Formula; Symmetry; Functional; Remark; Mixing energy relative to Ti and Ta in the P6/mmm structure [meV/atom]
Ta₂Ti; P6₃/mmc, hexagonal; DFT (PBEsol); doubtful: the cell and its end members may not have kept one structure; 0.462
Ta₅Ti; P6̄m2, hexagonal; DFT (PBEsol); doubtful: the cell and its end members may not have kept one structure; 4.385